First-principles data

monoclinic AgAl₆ (C2/m) by EAM (force field) -> lowest zone-center optical phonon frequency (negative if imaginary) 82.41 1/cm
tetragonal ScZrTaO₆ (P4₂nm) by PBEsol -> lowest zone-center optical phonon frequency (negative if imaginary) 62.34 1/cm, average electronic part of the relative permittivity 5.263, n_avg (long-wavelength limit, mean over directions) 2.294, Δn (n_e − n_o) 0.130
AgAl4 (R-3m) by HSE06 -> lowest zone-center optical phonon frequency (negative if imaginary) 73.77 1/cm
fluorite-type FeSi₂, -0.5% biaxial strain in the (111) plane by MACE-MPA-0 (machine-learned potential) -> lowest zone-center optical phonon frequency (negative if imaginary) 264.7 1/cm
monoclinic In₅GaAs₂Sb₄ (C2), +1.5% biaxial strain in the (001) plane by PET-OMAD-S (machine-learned potential) -> lowest zone-center optical phonon frequency (negative if imaginary) 39.58 1/cm
Zn4NiAu (P4/mmm) by MACE-MPA-0 (machine-learned potential) -> lowest zone-center optical phonon frequency (negative if imaginary) 68.89 1/cm
orthorhombic Sr₂SnO₄ (Cmce), -3% biaxial strain in the (100) plane by PBEsol -> lowest zone-center optical phonon frequency (negative if imaginary) -62.15 1/cm
Y4Cu4O4SSe3 (P4mm) by r2SCAN -> lowest zone-center optical phonon frequency (negative if imaginary) 54.35 1/cm
NaGeO6I (P312), -3% biaxial strain in the (0001) plane by PBEsol -> lowest zone-center optical phonon frequency (negative if imaginary) 153.3 1/cm
tetragonal YZn₅Sb (P4/mmm) by HSE06 -> lowest zone-center optical phonon frequency (negative if imaginary) -39.03 1/cm
trigonal MgCd₂S₂Te (P3m1), at 1.5 GPa by r2SCAN -> lowest zone-center optical phonon frequency (negative if imaginary) 30.28 1/cm
orthorhombic Ta₇Mo (Cmmm) by optPBE-vdW -> lowest zone-center optical phonon frequency (negative if imaginary) 92.54 1/cm
tetragonal HfTiNbN₃ (I4mm), at 3 GPa by r2SCAN -> lowest zone-center optical phonon frequency (negative if imaginary) 129.9 1/cm
BaZrV2O8 (P-3m1) by PBEsol+U -> lowest zone-center optical phonon frequency (negative if imaginary) -29.67 1/cm, average electronic part of the relative permittivity 3.995, n_avg (long-wavelength limit, mean over directions) 1.999, Δn (n_e − n_o) -0.084
cubic Mo₃Co (Pm3̄n), on the lattice of Mo3Al by HSE06 (remark: doubtful) -> lowest zone-center optical phonon frequency (negative if imaginary) -231.1 1/cm
tetragonal Sc₃Pd₂Ni (P4/mmm) by HSE06 -> lowest zone-center optical phonon frequency (negative if imaginary) 75.94 1/cm
YTlSSe (P-6m2) by PBEsol -> lowest zone-center optical phonon frequency (negative if imaginary) 35.36 1/cm, average electronic part of the relative permittivity 8.186, n_avg (long-wavelength limit, mean over directions) 2.861, Δn (n_e − n_o) 0.142
orthorhombic Cd₂HgZnSe₃S (Pmm2), +2.4% biaxial strain in the (001) plane by HSE06 -> lowest zone-center optical phonon frequency (negative if imaginary) 32.43 1/cm
tetragonal LaInAl₃ (I4mm) by PBEsol -> lowest zone-center optical phonon frequency (negative if imaginary) 64.59 1/cm
triclinic Cs₂Bi₂O₅ (P1), -2.25% uniaxial strain along [100], other dimensions held by PBEsol -> lowest zone-center optical phonon frequency (negative if imaginary) 35.49 1/cm, average electronic part of the relative permittivity 4.215, n_avg (long-wavelength limit, mean over directions) 2.053
tetragonal TaRu₃Ga₂ (P4/mmm) by r2SCAN -> lowest zone-center optical phonon frequency (negative if imaginary) 84.78 1/cm
In2AlP2As (Cm), at 1 GPa by r2SCAN -> lowest zone-center optical phonon frequency (negative if imaginary) 45.60 1/cm
tetragonal Li₂LaInO₄ (I4̄2m) by HSEsol -> lowest zone-center optical phonon frequency (negative if imaginary) 161.1 1/cm
tetragonal Ti₅WAu₂ (P4̄m2) by PET-OMat-S (machine-learned potential) -> lowest zone-center optical phonon frequency (negative if imaginary) 88.17 1/cm